{"formula": "diamond cubic Si", "sg": "Fd-3m", "case": "Mn on Si's site, charge +1, 2 unpaired electrons", "xc": "r2SCAN", "manganese–silicon distance for the 4 closest silicon neighbors [Å]": 2.42, "Mn–Si bond-stretching force constant (4 nearest Si neighbours) [eV/Å²]": 5.9}